With r2SCAN meta-GGA, we obtain for dolomite-type MgSn(BO3)2 an incompressibility of 154 GPa.
With r2SCAN meta-GGA, we obtain for Rb3GdSc2O6 (space group P6_322) (remark: the magnetic order is undecided) a total magnetic moment per atom of 0.58 Bohr magnetons per atom.
Calculations on Ti7Co6Sn7 (space group R3) with r2SCAN meta-GGA yield a formation energy per atom of -0.27 eV atom⁻¹.
Calculations on TlMg7ScSi7F48 (space group P1) with HSE06 hybrid DFT yield a theoretical Eg of 6.91 eV.
Calculations on Mg2Pt7Au (space group P4/mmm) with r2SCAN meta-GGA yield a total magnetic moment per atom of 0.00 Bohr magnetons per atom.
Calculations on ZrNb2C3 (010) (space group Immm) with RPBE (remark: on (010), N next to Zr, H to C and Zr) yield a dissociative adsorption barrier of gas-phase NH3 (RPBE) of 0.59 eV, a DFT-RPBE NH3 dissociation barrier relative to the adsorbed molecule of 1.11 eV and a RPBE transition-state energy for NH3 dissociation of 0.59 eV.
With r²SCAN+U, we obtain for LiSr2CuGa2Te2O12 (space group P-1) a total magnetic moment per atom of 0.00 Bohr magnetons per atom.
With r²SCANh, we obtain for BeThN2 (space group P2_1) a theoretical Eg of 2.97 eV.
Calculations on HgSb2F12 (space group R-3) with HSE06 hybrid DFT yield a theoretical smallest direct gap of 5.29 eV and a theoretical SOC-corrected band gap of 5.08 eV.
With r²SCAN+rVV10, we obtain for BaPbS2 (100) (space group I4_1/amd) an ionisation energy of 4.37 eV.
With r2SCAN meta-GGA, we obtain for RbZn2VMoO8 (space group P-1) an incompressibility of 31 GPa.
With HSE06 hybrid DFT, we obtain for SrLa23V7BO48 (space group Pm) a theoretical Eg of 2.33 eV.
With r²SCAN+rVV10, we obtain for KAlSi2S6 (space group I4/mcm) a Wulff-shape surface energy Σγ_hkl A_hkl/ΣA_hkl of 0.24 J/m2, a fraction of the Wulff shape covered by the predominant {hkl} family of 66 %, a particle flatness (Wulff model) of 1, a particle elongation (Gibbs–Wulff construction) of 4.95, a Wadell sphericity of the Wulff polyhedron of 0.70 and a formation energy of a 5 nm nanoparticle of -1.018 eV atom⁻¹.
With r2SCAN meta-GGA, we obtain for spinel LiTi2O4 (100) (space group Fd-3m) a surface energy σ of 1.12 J/m2.
With r2SCAN meta-GGA, we obtain for Y3Si2As (space group Pmmn) a total magnetic moment per atom of 0.00 Bohr magnetons per atom.
Calculations on La3BiO4Se3 (space group Amm2) with DD-RSH-CAM with spin-orbit coupling yield an offset of the lowest direct gap above the band gap calculated with DD-RSH-CAM of 0.14 eV.